Co<sub>2</sub>NiGeSi<sub>2</sub> (P4/mmm) was studied in MACE-MPA-0 (machine-learned potential), where its lowest zone-centre optic mode frequency (negative when imaginary) equals 54.38 1/cm. Within PBEsol, SrMg<sub>6</sub>Zn<sub>4</sub> (P-6m2) is found to have a lowest zone-centre optic mode frequency (negative when imaginary) of 73.08 1/cm. Ag<sub>5</sub>Li<sub>4</sub> (I4/mmm) was studied in PET-OMat-S (machine-learned potential), where its lowest zone-centre optic mode frequency (negative when imaginary) equals 49.42 1/cm. CuSb2PtO6 (R3) was studied in MACE-MPA-0 (machine-learned potential), where its lowest zone-centre optic mode frequency (negative when imaginary) equals 78.49 1/cm. NbWRuCo<sub>5</sub> (Pmm2) was studied in MACE-MPA-0 (machine-learned potential), where its lowest zone-centre optic mode frequency (negative when imaginary) equals 123.6 1/cm. Within MACE-MPA-0 (machine-learned potential), CsRbAgSb (P2<sub>1</sub>/m) is found to have a lowest zone-centre optic mode frequency (negative when imaginary) of 41.09 1/cm. BaRu<sub>2</sub>SiP (I4mm) was studied in HSE06, where its lowest zone-centre optic mode frequency (negative when imaginary) equals 95.59 1/cm. Within PET-OMat-S (machine-learned potential), GaPd<sub>6</sub>Te (P4/mmm) is found to have a lowest zone-centre optic mode frequency (negative when imaginary) of 29.72 1/cm. LaGa<sub>2</sub> (P6/mmm) was studied in r2SCAN, where its lowest zone-centre optic mode frequency (negative when imaginary) equals 53.34 1/cm. Within EAM (force field), CoCu<sub>6</sub> (R-3m) is found to have a lowest zone-centre optic mode frequency (negative when imaginary) of 46.67 1/cm. lanthanum disilicate (C2/m) was studied in MACE-MPA-0 (machine-learned potential), where its lowest zone-centre optic mode frequency (negative when imaginary) equals 51.45 1/cm. C<sub>2</sub>N<sub>4</sub>O<sub>4</sub>S<sub>3</sub> (C2/c) (pressurized to 4.5 GPa) was studied in r2SCAN+D3(BJ), where its lowest zone-centre optic mode frequency (negative when imaginary) equals 67.24 1/cm. In4GaP4As (R3m) was studied in PET-MAD-S 1.6 (machine-learned potential), where its lowest zone-centre optic mode frequency (negative when imaginary) equals 36.51 1/cm. V<sub>5</sub>MoC<sub>4</sub> (P4/m) was studied in GFN1-xTB (tight binding), where its lowest zone-centre optic mode frequency (negative when imaginary) equals 115.2 1/cm. Within PBEsol, Hf<sub>3</sub>Mn<sub>4</sub>Al (R-3m) is found to have a lowest zone-centre optic mode frequency (negative when imaginary) of 99.39 1/cm. Within HSE06, Eu<sub>3</sub>Mg<sub>4</sub>Y (P4/mmm) is found to have a lowest zone-centre optic mode frequency (negative when imaginary) of 44.88 1/cm.